First-principles data

Compound & Space group & Functional & Result \\
\hline
Tl$_{2}$ZnSnSe$_{4}$ & I$\bar{4}$2m & DFT-PBEsol & lowest optical phonon at the zone centre (negative if imaginary) 23.83 cm⁻¹ \\
tin carbide & P6$_{3}$mc & SevenNet-0 (machine-learned potential) & volume 16.4 Å³ per atom \\